DFT results

When Cr substituting for Mo (site 1 of 2) in Nb4WMo3 (P4/mmm) (1 in 12) is calculated with DFT-r2SCAN, the density of states within about 0.4 eV of the Fermi level is 0.712 states/eV per atom.
We ran DFT-HSE06 on SrLa5Au6 (#12) and found that its density of states within about 0.4 eV of the Fermi level is 0.621 states/eV per atom.
When the (11-20) surface of Sc2TeS (P63/mmc) (9.5 Å film) is calculated with DFT-r2SCAN, the density of states within about 0.4 eV of the Fermi level is 0.560 states/eV per atom.
We ran r²SCAN+rVV10 on an Ag atom occupying a Ni lattice site (Ag_Ni) (8-fold site) in Ni3Sb2As2 (#14) (sublattice concentration 1/12) and found that its density of states within about 0.4 eV of the Fermi level is 0.490 states/eV per atom.
When a Hf atom occupying an In lattice site (Hf_In) in PtIn2 (#225) (sublattice concentration 1/16) is calculated with BLYP, the density of states within about 0.4 eV of the Fermi level is 0.453 states/eV per atom.
When a neutral Ni interstitial (Ni_i) in RuNi3Si8 (#69) (supercell of 24 atoms) is calculated with DFT-HSE06, the density of states within about 0.4 eV of the Fermi level is 0.171 states/eV per atom.
We ran DFT (LDA) on Ti2Rh (#139) and found that its density of states within about 0.4 eV of the Fermi level is 0.678 states/eV per atom.
We ran r²SCAN+rVV10 on a Co atom occupying a Si lattice site (Co_Si) in Fe3Si (triiron silicide) (#225) (sublattice concentration 1/8) and found that its density of states within about 0.4 eV of the Fermi level is 0.724 states/eV per atom, its spin polarisation near the Fermi level is -42.13 %, its net spin moment of the cell is 55.48 μB and its largest spin moment on one atom is 2.643 μB.
When WB2 (R-3m) is calculated with DFT-r2SCAN, the density of states within about 0.4 eV of the Fermi level is 0.150 states/eV per atom.
When Zr3Pt3ZnGa2 (#38) is calculated with DFT (LDA), the density of states within about 0.4 eV of the Fermi level is 0.480 states/eV per atom.
When SrRuCoAs2 (#119) is calculated with rev-vdW-DF2, the density of states within about 0.4 eV of the Fermi level is 0.473 states/eV per atom.
When IrWO5 (#38) is calculated with HSEsol, the density of states within about 0.4 eV of the Fermi level is 0.193 states/eV per atom.
We ran DFT-r2SCAN on a Ge atom occupying an As lattice site (Ge_As) (8-fold site) in Zr3Ti4As4 (#71) (x_Ge = 8.33%) and found that its density of states within about 0.4 eV of the Fermi level is 0.635 states/eV per atom.
When a W atom occupying a Zr lattice site (W_Zr) in ZrZn3 (#221) (sublattice concentration 1/8) is calculated with TM, the density of states within about 0.4 eV of the Fermi level is 0.573 states/eV per atom.
We ran DFT-r2SCAN on Nb8CN3 (#164) and found that its density of states within about 0.4 eV of the Fermi level is 0.415 states/eV per atom.
When an Al atom occupying a Mg lattice site (Al_Mg) in Mg2TiIn3S8 (#166) (sublattice concentration 1/4) is calculated with DFT-PBEsol, the density of states within about 0.4 eV of the Fermi level is 0.285 states/eV per atom, the spin polarisation near the Fermi level is 61.21 %, the net spin moment of the cell is 2.679 μB and the largest spin moment on one atom is 0.929 μB.
When a Co atom occupying an Ir lattice site (Co_Ir) in Ti2IrAl3 (#194) (sublattice concentration 1/6) is calculated with DFT-r2SCAN, the density of states within about 0.4 eV of the Fermi level is 0.591 states/eV per atom, the spin polarisation near the Fermi level is 12.95 %, the net spin moment of the cell is 14.61 μB and the largest spin moment on one atom is 0.997 μB.
We ran r²SCAN+D3(BJ) on S substituting for Te in Hf3Te2 (I4/mmm) (5.56% S) and found that its density of states within about 0.4 eV of the Fermi level is 0.486 states/eV per atom.
When neutral antisite Fe on the Ge sublattice (Fe_Ge) in La2Fe2GeSi (#99) (supercell of 24 atoms) is calculated with HISS (remark: doubtful: the cells may be in different spin or electronic states, so their differences needn't come from the stated change), the density of states within about 0.4 eV of the Fermi level is 0.341 states/eV per atom and the net spin moment of the cell is 23.88 μB.
When PtSnTe (#29) is calculated with BEEF-vdW, the density of states within about 0.4 eV of the Fermi level is 0.178 states/eV per atom.
We ran vdW-DF3-opt1 on neutral antisite Ru on the Rh sublattice (Ru_Rh) (next to 12 Rh) in RuRh7 (#225) (supercell of 32 atoms) and found that its density of states within about 0.4 eV of the Fermi level is 1.293 states/eV per atom.
We ran OFR2 on a Cu atom occupying a Fe lattice site (Cu_Fe) in SrFe2P4 (#139) (sublattice concentration 1/8) (remark: doubtful: the average over energy may be far from the value at the Fermi level itself, and can even change the other way) and found that its density of states within about 0.4 eV of the Fermi level is 0.565 states/eV per atom.
When Fe5Al3 (#65) is calculated with DFT-HSE06, the density of states within about 0.4 eV of the Fermi level is 0.337 states/eV per atom, the spin polarisation near the Fermi level is -28.50 % and the largest spin moment on one atom is 2.916 μB.
When a Sb atom occupying an Ir lattice site (Sb_Ir) in Ba2IrBiN (#123) (sublattice concentration 1/6) is calculated with DFT-PBEsol, the density of states within about 0.4 eV of the Fermi level is 0.448 states/eV per atom.
We ran DFT-r2SCAN on a Nb atom occupying a Si lattice site (Nb_Si) in CsCl-type ruthenium monosilicide (#221) (sublattice concentration 1/16) and found that its density of states within about 0.4 eV of the Fermi level is 0.220 states/eV per atom.
When EuOBr (europium oxybromide) (#129) is calculated with r²SCAN+SOC, the density of states within about 0.4 eV of the Fermi level is 0.698 states/eV per atom, the largest spin moment on one atom is 5.914 μB and the largest orbital moment on one atom, in size is 0.449 μB.
We ran HSEsol on Y3Mn4Sn4 (#71) and found that its density of states within about 0.4 eV of the Fermi level is 0.426 states/eV per atom, its spin polarisation near the Fermi level is -57.82 % and its largest spin moment on one atom is 4.265 μB.
We ran r²SCAN+SOC on a neutral missing Nb atom (v_Nb) (site 1 of 2) in Nb4GeC2Sb (#187) (supercell of 32 atoms) and found that its density of states within about 0.4 eV of the Fermi level is 0.420 states/eV per atom.
When an Ag atom occupying an In lattice site (Ag_In) in TiAuIn2 (#123) (sublattice concentration 1/16) is calculated with DFT-PBEsol, the density of states within about 0.4 eV of the Fermi level is 0.585 states/eV per atom.
We ran MGGAC on neutral antisite Co on the Ni sublattice (Co_Ni) in ScCo2NiC (#123) (supercell of 30 atoms) and found that its density of states within about 0.4 eV of the Fermi level is 0.630 states/eV per atom.
When a neutral H interstitial (H_i) in TiTe2 (titanium ditelluride) (#186) (supercell of 24 atoms) is calculated with DFT (LDA), the density of states within about 0.4 eV of the Fermi level is 0.572 states/eV per atom.
When La2SeS (#123) is calculated with DFT-r2SCAN, the density of states within about 0.4 eV of the Fermi level is 0.528 states/eV per atom, the highest zone-centre vibration of the computed cell is 226.6 cm⁻¹ and the energy of mixing from LaS and LaSe in the Fm-3m structure is 19.47 meV/atom.